DFT results

## Ge4SiTe5 (space group R3m)
r²SCAN+rVV10 results
theoretical density: 5.88 g/cc
E<sub>coh</sub> per atom: 3.36 eV/atom
Fermi-level density of states: 0.068 per eV per atom